First-principles data

compound, space group, system, theory, result
WSTe, Cm, "Cl_Te (site 2 of 4), 25% Cl", hybrid DFT (HSE06), calculated highest occupied to lowest unoccupied eigenvalue gap 0.000 eV
graphite (C), P6₃/mmc, "S_C (site 1 of 2), 1 in 48", GFN1-xTB (tight binding), calculated highest occupied to lowest unoccupied eigenvalue gap 0.000 eV
Ge2Si, P31m, "Al substituting for Si, 1 in 12", DFT (PBEsol), calculated highest occupied to lowest unoccupied eigenvalue gap 0.000 eV
PtPdTe₂Se₂, Pc, "Pd_Te⁰ (next to 1 Pd, 2 Pt and 1 Se), 24-atom cell", hybrid DFT (HSE06), calculated highest occupied to lowest unoccupied eigenvalue gap 0.000 eV
Ba2CdAsBi, Cmc21, "C substituting for As, 1 in 6", DFT (r2SCAN), calculated highest occupied to lowest unoccupied eigenvalue gap 0.000 eV
wurtz-stannite Cu₂HgSiSe₄, -, "W_Hg, 1 in 4", DFT-LDA, calculated highest occupied to lowest unoccupied eigenvalue gap 0.000 eV
Ga₂S₂Te, I4₁md, "Ag_Ga, 1 in 12", hybrid DFT (HSE06), calculated highest occupied to lowest unoccupied eigenvalue gap 1.332 eV
Ba2CaUO6, P21/c, "neutral Ba-on-U antisite, 40-atom cell", DD-r2SCANH, calculated highest occupied to lowest unoccupied eigenvalue gap 1.666 eV; net spin magnetic moment per cell 4 μB; maximum local spin moment 0.616 μB
Sr₅Ca, Pmmn, -, mBEEF, calculated highest occupied to lowest unoccupied eigenvalue gap 0.000 eV
Ag3AsS4, Pmn21, -, HISS, calculated highest occupied to lowest unoccupied eigenvalue gap 2.070 eV
LaYO₃, P6/mmm, "N_O, 1 in 18", DFT (PBEsol), calculated highest occupied to lowest unoccupied eigenvalue gap 0.599 eV
Mo₄SSe₄Te₃, Cm, "Vac_Se⁰ (site 2 of 4), 24-atom cell", DFT-LDA, calculated highest occupied to lowest unoccupied eigenvalue gap 0.000 eV